First-principles data

Formula, Symmetry, Method, Result
BaSn2Bi intermetallic, Cmcm, r2SCAN+rVV10, d_NN(Sn–Sn) 3.05 Å; d_NN(Sn–Bi) 3.26 Å; d_NN(Ba–Bi) 3.51 Å
La3NiIn11 intermetallic, P4/mmm, r²SCAN, d_NN(Ni–In) 2.76 Å; d_NN(In–In) 2.87 Å; d_NN(La–In) 3.32 Å
La2Pd4Zn3Ga, P-4m2, r²SCAN, d_NN(Pd–Zn) 2.51 Å; d_NN(Pd–Ga) 2.55 Å; d_NN(La–Zn) 3.30 Å
half-Heusler HfIrBi, -, r²SCAN, d_NN(Hf–Ir) 2.78 Å; d_NN(Ir–Bi) 2.78 Å
K3Sr(CO3)(PO4), P21/m, r²SCAN, d_NN(C–O) 1.29 Å; d_NN(P–O) 1.55 Å; d_NN(Sr–O) 2.42 Å; d_NN(K–O) 2.61 Å
cesium magnesium manganese chloride (CsMgMnCl6), C2, r2SCAN+U+rVV10, d_NN(Mn–Cl) 2.31 Å; d_NN(Mg–Cl) 2.41 Å; d_NN(Cs–Cl) 3.41 Å
Tl2GdP2S7, C2/m, r2SCAN+rVV10, d_NN(P–S) 2.00 Å; d_NN(Gd–S) 2.79 Å; d_NN(Tl–S) 3.10 Å
Y3Fe2Co7, R-3m, r²SCAN, d_NN(Fe–Co) 2.42 Å; d_NN(Co–Co) 2.47 Å; d_NN(Y–Co) 2.92 Å; d_NN(Y–Fe) 2.95 Å
SrAg2InAl intermetallic, Imm2, r²SCAN, d_NN(Ag–Al) 2.55 Å; d_NN(In–Al) 2.74 Å; d_NN(Sr–Ag) 3.48 Å
Sc2CuZn intermetallic, P4/mmm, r²SCAN, d_NN(Sc–Cu) 2.84 Å; d_NN(Sc–Zn) 2.84 Å
Ca3Pd4Bi8 intermetallic, Pbam, r2SCAN+rVV10, d_NN(Pd–Bi) 2.80 Å; d_NN(Ca–Pd) 3.10 Å
Cs4HF3, Pm-3m, r2SCAN+rVV10, d_NN(Cs–F) 3.00 Å; d_NN(Cs–H) 3.00 Å
La3Pd4Zn2 intermetallic, C2/m, r²SCAN, d_NN(Pd–Zn) 2.61 Å; d_NN(La–Pd) 2.89 Å
Co3Pt intermetallic, Imm2, r²SCAN, d_NN(Co–Co) 2.51 Å; d_NN(Co–Pt) 2.54 Å
BaInGa2Sn, Imm2, r²SCAN, d_NN(Ga–Sn) 2.73 Å; d_NN(Ga–Ga) 2.75 Å; d_NN(In–Ga) 2.75 Å; d_NN(Ba–In) 3.63 Å
La5Y3Sb8, R-3m, r2SCAN+rVV10, d_NN(Y–Sb) 3.14 Å; d_NN(La–Sb) 3.20 Å
YAlSe3, Pm, r2SCAN+rVV10, d_NN(Al–Se) 2.32 Å; d_NN(Y–Se) 2.79 Å
Er2Mg3Ru intermetallic, P4/mmm, r²SCAN, d_NN(Er–Ru) 2.88 Å; d_NN(Mg–Mg) 3.10 Å
Sr2NpZrO6, C2/m, r2SCAN+U, d_NN(Zr–O) 2.10 Å; d_NN(Np–O) 2.23 Å; d_NN(Sr–O) 2.50 Å
C28H34CdN6O10, P-1, r2SCAN+rVV10, d_NN(N–Cd) 2.30 Å
thallium protactinium plutonium sulfide (Tl2PaPu2S6), C2/m, r2SCAN+rVV10, d_NN(Pa–S) 2.73 Å; d_NN(Pu–S) 2.79 Å; d_NN(Tl–S) 3.22 Å
magnesium manganese antimonide (Mg14MnSb), P-6m2, r²SCAN, d_NN(Mg–Mn) 3.08 Å; d_NN(Mg–Mg) 3.09 Å; d_NN(Mg–Sb) 3.16 Å
Rb2Cd2Te2S, C2/m, r2SCAN+rVV10, d_NN(Cd–S) 2.48 Å; d_NN(Cd–Te) 2.86 Å; d_NN(Rb–S) 3.26 Å
C11H6O4, P-1, r2SCAN+rVV10, d_NN(C–H) 1.08 Å; d_NN(C–O) 1.20 Å; d_NN(C–C) 1.35 Å